Computed values

an O vacancy with added NH near the interface of amorphous SiO2 on amorphous InGaZnO4 (model 2) (0.5 Å into the amorphous InGaZnO4 from interface 1) was studied in HISS (remark: one site in one model; includes a wider rearrangement of the stack; a lower structure may be missing; the passivant doesn't stay bonded at the defect; an unsure charge correction; not checked against measurements), where its binding energy relative to an isolated NH radical (positive if bound) with the Fermi level at the valence band maximum of amorphous InGaZnO$_4$ equals 2.79 eV.
Within ωB97M-V//ωB97X-D3(BJ), the gas-phase dissociation SnMe3(O2CH) → SnMe3 + O2CH (remark: not checked against measurements) is found to have a bond dissociation energy at 0 K of 4.32 eV.
the gas-phase dissociative ionization e⁻ + SbCl4 → SbCl3 + Cl⁺ + 2 e⁻ was studied in r2SCAN-D4//ωB97X-D3(BJ) (remark: not checked against measurements), where its thermochemical threshold at 0 K equals 14.13 eV.
Within PBE0-D3(BJ) on r2SCAN+rVV10 geometries, the reaction Zr-O + H2O → Zr-OH + H-O of one molecule with one Zr-O bond in a-Zr$_2$Al$_2$O$_7$ (local geometry of one site picked for a low-energy final state: 1.97 Å bond from the attacked Zr (6 O ligands) to the leaving O (bound to 3 Zr, angles to the bond 104° and 146°)) (remark: the same calculation in r2SCAN+rVV10 missed its lab check on reaction energies; a learned potential made the glass; other bonds change too; the search is unsure in glasses with a metal; the molecule splits at another bond first; the attacked bond doesn't fully break) is found to have a reaction energy relative to the gas-phase molecule and the pristine glass (negative = exothermic) of -0.86 eV.
The etch step F2(g) → F (on a further Si) + F (on the site's neighbour Si), with the surface's As-Si and Si-Si parted (the first reaction of F2 near the Si-Si back bond of (*Si)2(*SiF)SiF; doped with As; As in place of a subsurface Si, two bonds from the site) on fluorine-passivated Si(100)-2×1 surface with one fluorine atom on each dimer atom (cell area 1.18 nm²) was studied in HSE06-D3(BJ)//r2SCAN+rVV10 (remark: a state is metallic, and so sensitive to the k-mesh; its electronic state is in doubt; its k-points omit Γ, so the gap may be too wide), where its calculated E$_g$ of the thin slab before reaction, surface states included equals 0.00 eV.
Within r2SCAN with HSE06 band edges, the Cr interstitial in Ge (remark: a lower state may be missing; a further charge may be stable; this method missed its lab check) is found to have a maximum stable charge state of 1 e and a lowest stable defect charge state of 0.00 e.
the gas-phase dissociative ionization e⁻ + SiMeBr2 → SiBr2 + CH3⁺ + 2 e⁻ was studied in ωB97M-V//ωB97X-D3(BJ) (remark: not checked against measurements), where its thermochemical threshold at 0 K equals 11.68 eV.
An O atom (neighbours Ga at 1.97 Å (which has 4 O), Ga at 1.99 Å (4 O), Ga at 2.02 Å (4 O), Zn at 2.20 Å (5 O); 2.43 Å from the defect) at an O vacancy (charge +2; the missing O was bonded to 1 Ga and 2 Zn; nearest metals Zn at 1.9 Å, Ga at 2.1 Å, Zn at 2.6 Å, Zn at 2.8 Å and Zn at 3.3 Å) in amorphous InGaZnO4 was studied in r2SCAN with a full core hole (remark: such values missed their lab check; a learned potential made the glass), where its O K-edge XANES onset shift (same atom, with defect minus without) equals 0.31 eV and its O K-edge XAS centroid shift vs. the same atom in the defect-free structure equals -0.03 eV.
a free-standing (0001) film of 3 cation layers cut from wurtzite (P63mc) GaN (2×2 cell, with 3 × (OH⁻ added on the positive face and H⁺ added on the negative face) per 35 Å² cell) was studied in HSE06 on r2SCAN+rVV10 geometries (remark: not checked against measurements; sensitive to the arrangement of H; the k-mesh can miss a band edge), where its bulk-referenced electron affinity (positive polarization face) equals 4.19 eV and its electron affinity from the bulk CBM at the negative polar surface equals 1.67 eV.
The band of the antisymmetric C-H stretch of CH3 bonded to N (the highest in wavenumber of 3 such; one mode per cell) at the reacting site after the step N-H* + HfCp(NMe2)3 → N-Hf(C5H5)(NMe2)2* + HNMe2 on (0001) surface of β-Si$_3$N$_4$ bearing 6.0 NH$_2$ and 6.0 NH per square nanometer (1.5 nm² surface cell) was studied in r2SCAN+rVV10 (remark: not checked against measurements; the product may have lower forms), where its infrared intensity per cell for polarization perpendicular to the surface equals 0.4 km/mol.
Within transition-state theory on HSE06-D3(BJ)//r2SCAN+rVV10, the reaction O-H* + SiMe2(C2H4CF3)(NMe2) → O-SiMe2(C2H4CF3)* + HNMe2 (SiMe2(C2H4CF3)(NMe2) = (dimethylamino)dimethyl(3,3,3-trifluoropropyl)silane) on amorphous SiO$_2$ film surface with an areal OH density of 4.1/nm² (surface cell area 1.45 nm², p = 10 Pa) (remark: r2SCAN+rVV10 missed its lab check on sticking probabilities; one patch of a glass that a learned potential made; the saddle may be that of another motion; the slab has a lower form) is found to have a log10 of the net turnover frequency in s⁻¹ at 150 °C, neglecting competing reactions of 0.6, a log10 of the net turnover frequency in s⁻¹ at 250 °C, neglecting competing reactions of -0.2, a log10 of the net turnover frequency in s⁻¹ at 350 °C, neglecting competing reactions of -0.8 and a log10 of the net turnover frequency in s⁻¹ at 450 °C, neglecting competing reactions of -1.2.
Within r2SCAN+rVV10, tetrakis(dimethylamido)molybdenum adsorbed on a full inhibitor layer of (dimethylamino)trimethylsilane (bound by SiMe3(NMe2) → SiC5H14N* + ½ H2; 2.0 per nm²) on bare Mo(110) surface (surface cell area 1.54 nm²) is found to have a minimum N(molecule)–H(inhibitor) distance of 2.46 Å, a precursor Mo height relative to the top of the undisturbed layer (highest heavy atom) of 2.6 Å and a net Bader charge of the adsorbed molecule of 0.07 e.